rev-vdW-DF2 gives an ordered monolayer of the sulfonic acid C6H6O3S (R-SO3H → RSO3* + ½ H2, R = phenyl) on (111) face of bare platinum (2-molecule cell, 5 molecules/nm²) (remark: this kind of calculation missed its lab check; such tilts were far too large; includes a rearrangement of the surface) an average tail tilt angle from the surface normal of 1 degrees.